Calculations on the reaction HfCp(NMe2)3 → Hf(C5H5)(NMe2)2* + NMe2* (HfCp(NMe2)3 = (cyclopentadienyl)tris(dimethylamido)hafnium) at a full inhibitor layer of trimethylamine (bound by NMe3 → C3H8N* + ½ H2; 3.2 per nm²) on clean Ru(0001) (supercell area of 1.57 nm²) with r2SCAN+rVV10 (remark: not checked against measurements; a product has no bond to the surface, and might desorb; other bonds change too; the inhibitors move aside, over an unknown barrier) yield a final-state energy with products adsorbed, relative to reactants at infinite separation of 0.79 eV.